Calculated properties

C$_{14}$H$_{26}$Cl$_{8}$Cu$_{2}$N$_{4}$O$_{2}$ [P-1, triclinic]
functional: r2SCAN+rVV10
H–O nearest-neighbor distance: 0.99 Å
N–H nearest-neighbor distance: 1.03 Å
H–C nearest-neighbor distance: 1.08 Å
shortest C–C distance: 1.38 Å
Cu–O nearest-neighbor distance: 2.00 Å
H–Cl nearest-neighbor distance: 2.03 Å

BaPtBiSb [Cmcm]
functional: r2SCAN+rVV10
Ba 5p orbital occupancy per atom: 6.0
barycentre of the filled part of the Ba 5p band referenced to the Fermi energy: -13.93 eV
Pt 5d orbital occupancy per atom: 9.2
barycentre of the filled part of the Pt 5d band referenced to the Fermi energy: -3.35 eV
Bi 6s orbital occupancy per atom: 1.8
barycentre of the filled part of the Bi 6s band referenced to the Fermi energy: -11.18 eV

SrPr$_{2}$Al$_{2}$O$_{7}$ [I4/mmm, tetragonal]
functional: DFT-HSE06
remark: 4f levels left out
computed band-gap energy: 4.54 eV

SrCdGeCl6 [P42nm]
functional: r2SCAN+rVV10
effective mass of conduction electrons within the a–b plane: 0.57 mₑ

BaNi2InSn [P4/nmm]
functional: DFT-r2SCAN
Ni–Sn nearest-neighbor distance: 2.58 Å
Ni–In nearest-neighbor distance: 2.69 Å
Ba–Ni nearest-neighbor distance: 3.44 Å

Sr$_{6}$Bi$_{2}$SbP [P2$_{1}$/c, monoclinic]
functional: r2SCAN+rVV10
dE_g/dP: 52.7 meV/GPa
computed ∂E$_{g}$/∂(ln V): -1.60 eV
computed hydrostatic deformation potential of the lowest direct gap (dE/d ln V): -1.60 eV
inverse volume compressibility: 30.3 GPa

BaYFe$_{4}$O$_{7}$ [C2, monoclinic]
functional: DFT-r2SCAN
Curie–Weiss temperature: -132 K

MgZrSb [I4/mmm, tetragonal]
functional: DFT-r2SCAN
second-order elastic constant C$_{11}$: 105 GPa
second-order elastic constant C$_{12}$: 51.7 GPa
second-order elastic constant C$_{13}$: 46.4 GPa
second-order elastic constant C$_{33}$: 152 GPa
second-order elastic constant C$_{44}$: 35.6 GPa
second-order elastic constant C$_{66}$: 58.0 GPa